Simulation summary

Calculations on H substituting for O (4-fold site) in GdNbO4 (space group C2/c) (6.25% H) with DFT (r2SCAN) yield a total spin magnetic moment of the cell of 29 μ_B and a maximum local spin moment of 6.934 μ_B.